Simulation summary

rigid-ion Morse (force field) gives gahnite (zinc aluminate) (+1.2% biaxial strain parallel to (001)) an E_strain of 1.848 meV per atom and a mean in-plane stress (negative in compression) of 2.613 GPa.
r2SCAN meta-GGA predicts that HfSiO4 (hafnium(IV) silicate) in No. 187 (+2% biaxial strain parallel to (10-10)) has an E_strain of 6.840 meV per atom and a mean in-plane stress (negative in compression) of 2.438 GPa.
MACE-MPA-0 (machine-learned potential) predicts that a freestanding sheet of GaTe (gallium monotelluride) (+2.4% equibiaxial in-plane strain) has an E_strain of 8.665 meV per atom and an average in-plane stress σ_2D (+ tensile, − compressive) of 1.468 N/m.
PET-OMat-S (machine-learned potential) gives Ge3Si2C in No. 156 (+1% biaxial strain parallel to (11-20)) an E_strain of 2.107 meV per atom and a mean in-plane stress (negative in compression) of 1.784 GPa.
SevenNet-0+D3(BJ) (machine-learned potential) gives RbLuSe2 in R-3m (-3% uniaxial strain along [0001]) an E_strain of 4.867 meV per atom and a uniaxial stress (+ tensile, − compressive) of -1.735 GPa.
MACE-MPA-0 (machine-learned potential) predicts that Ni2Pt2SiGe3 in No. 6 (-0.5% strain applied along the [001] axis) has an E_strain of 0.125 meV per atom and a uniaxial stress (+ tensile, − compressive) of -0.511 GPa.
MACE-MPA-0+D3(BJ) (machine-learned potential) predicts that cuprite red copper oxide (-0.75% strain applied along the [001] axis) has an E_strain of 0.067 meV per atom and a uniaxial stress (+ tensile, − compressive) of -0.229 GPa.
SevenNet-l3i5+D3(BJ) (machine-learned potential) gives NbTaY6O14 in No. 12 (+0.75% biaxial strain parallel to (010)) an E_strain of 1.484 meV per atom and a mean in-plane stress (negative in compression) of 2.355 GPa.
PBE+D3(BJ) predicts that GaInSe2 in No. 164 (under biaxial strain of +2.4% in the (0001) plane, other dimensions fixed) has an E_strain of 8.461 meV per atom and a mean in-plane stress (negative in compression) of 2.059 GPa.
DFT (PBE) gives GeSiO4 in No. 4 (-1.5% biaxial strain parallel to (001)) an E_strain of 1.597 meV per atom and a mean in-plane stress (negative in compression) of -0.799 GPa.
DFT (PBEsol) predicts that a freestanding sheet of HfS2 (hafnium(IV) sulfide) (uniaxially strained by +4% along a shortest lattice vector, transverse dimensions unchanged) has an E_strain of 14.22 meV per atom and a uniaxial stress (tension positive) of 3.017 N/m.
Stillinger-Weber (force field) gives wurtzite gallium mononitride in No. 186 (under biaxial strain of +1.5% in the (0001) plane, other dimensions fixed) an E_strain of 7.843 meV per atom and a mean in-plane stress (negative in compression) of 7.122 GPa.
CHGNet 0.3.0 (machine-learned potential) gives Ba2LiNaAs2 in No. 189 (-3% biaxial strain parallel to (10-10)) an E_strain of 4.025 meV per atom and a mean in-plane stress (negative in compression) of -0.776 GPa.
DFT (PBEsol) predicts that YAlO3 (yttrium monoaluminate) in No. 155 (-1% strain applied along the [0001] axis) has an E_strain of 0.651 meV per atom and a uniaxial stress (+ tensile, − compressive) of -1.657 GPa.
Stillinger-Weber (force field) predicts that ZnS (zinc monosulfide) in No. 156 (under biaxial strain of +2.4% in the (0001) plane, other dimensions fixed) has an E_strain of 10.91 meV per atom and a mean in-plane stress (negative in compression) of 3.595 GPa.
MACE-MPA-0 (machine-learned potential) gives AlGa2InO6 in No. 8 (+1.5% biaxial strain parallel to (001)) an E_strain of 4.593 meV per atom and a mean in-plane stress (negative in compression) of 4.181 GPa.